Computed values

Crystal; Space group; Case; measured; Functional; Remark; Ionization energy [eV]
IrInO4; P2/c; (001) surface, 7.9 Å film; -; HSE06; -; 6.6
ordered FrBr₀.₄I₀.₆; C2/m; (110) slab, t_film = 20.3 Å; -; r2SCAN; -; 5.3
Pt3TeS5; -; sheet; -; r2SCAN; doubtful; 5.6
NiAs-type MgSe; -; (101̄0) slab, t_film = 10.0 Å; -; PBEsol; -; 6.1
Hf₃S₂Se₂Te₂; C2; two-dimensional (2D) nanosheet, 1 layer thick; -; mBEEF; -; 5.8
SnMgBaAs₂; Cmc2₁; (100) slab, t_film = 9.1 Å; -; HSE06; -; 3.3
Ag₂PdF₅; C2/c; (110) slab, t_film = 9.6 Å; -; PBEsol; -; 5.6
Bi₂Te₃; -; two-dimensional (2D) nanosheet; -; BLYP; -; 5.0
InSc₂N₃; P4/nmm; (001) slab, t_film = 13.6 Å; -; vdW-DF2; -; 4.4
CdK₂SiTe₄; -; slab cut parallel to the (100) plane, thickness t ≈ 13 Å (ordered-cell indices), Se substitution at the outermost Te sites; -; rVV10; -; 5.3
B₂NP; Pmc2₁; (110) slab, t_film = 5.0 Å; -; r2SCAN; -; 5.5
AlSb; P42/mnm; (001) surface, 10.9 Å film; AlSb (phase not stated): ionisation energy = 5.22 eV (photothreshold); HISS+SOC; -; 5.3
FeLaF₆; Fm3̄m; (001) slab, t_film = 4.3 Å; -; EV93; -; 5.7
ReMoS₄; -; two-dimensional (2D) nanosheet; -; HSE06; -; 5.3
CoPS; Pmn21; (110) surface, 13.3 Å film; -; SCAN+rVV10; -; 5.2
TiGeO₄; C2/m; (100) slab, t_film = 9.3 Å; -; PBEsol; -; 6.2
ordered Sc₂CS₀.₅Se₀.₅; P6̄m2; (112̄0) slab, t_film = 8.6 Å; -; r2SCAN+SOC; -; 4.4
GaBiSe₃; P2₁/m; (010) slab, t_film = 3.9 Å; -; r2SCAN; -; 6.1
Sn₂TeSe₆; -; two-dimensional (2D) nanosheet; -; HLE17; -; 7.1
monoclinic ScOF; P21/c; (010) surface, 5.1 Å film; -; r2SCAN; -; 4.0
ZnSb₂; P2₁/c; (001) slab, t_film = 8.6 Å; -; BEEF-vdW; -; 4.7
SbAt₃; R3̄; two-dimensional (2D) nanosheet, 1 layer thick; -; optB88-vdW; -; 6.0
Hg₃S₂Te; Cc; (010) slab, t_film = 13.0 Å; -; MS-PBEl; -; 5.2
Pb₂CaO₂Cl₂; -; two-dimensional (2D) nanosheet; -; r2SCAN+rVV10; -; 6.4